With the study of doping limits (r²SCAN, against HSE06's band edges), we obtain for CuCdGaS3 (Cm) a n-type doping limit below the conduction-band bottom of 0.14 eV and a p-type doping limit above the valence-band top of -0.07 eV.
With r2SCAN, we obtain for antiperovskite Mn₃CuN(210) surface a surface energy of 1.81 J/m2.
Calculations on ZnAlON (Pmc21) with the study of doping limits (r²SCAN+rVV10, against HSE06's band edges) yield a p-type doping limit above the valence-band top of 1.52 eV.
Calculations on the (210) surface of MnFeGa (Pnma) with r2SCAN yield a surface energy of 1.66 J/m2.
With r2SCAN, we obtain for monoclinic NbTe₂ a shear modulus of 20 GPa and a Young's modulus of 50 GPa.
Calculations on Zr4Pd2O (Fd-3m) with PBEsol yield a bulk modulus of 163 GPa.
With the study of doping limits (r²SCAN+rVV10, against HSE06's band edges), we obtain for K2BaSnTe4 (I-42m) a n-type doping limit below the conduction-band bottom of 0.71 eV, a p-type doping limit above the valence-band top of 0.47 eV and a lower doping limit of 0.47 eV.
Calculations on SrCu (#221) with r²SCAN+rVV10 yield a shear modulus of 18 GPa and a Young's modulus of 46 GPa.
Calculations on BaAu₅ (#191) with r²SCAN+rVV10 yield a bulk modulus of 101 GPa.
With r2SCAN, we obtain for Ac₄InTe₃ (#65) a density of 7.50 g/cm³, an energy above competing phases of 21 meV/atom, a cohesive energy of 4.41 eV/atom and a states at Fermi level of 0.48 per eV per atom.
Calculations on Ti4CuGa5 (P4/m) with r2SCAN yield an adsorption energy of CO by r2SCAN of -1.963 eV.
With r2SCAN, we obtain for YPt2Zn3 (P6/mmm) a density of 10.99 g/cm³, an energy above competing phases of -8 meV/atom, a cohesive energy of 4.12 eV/atom and a states at Fermi level of 0.44 per eV per atom.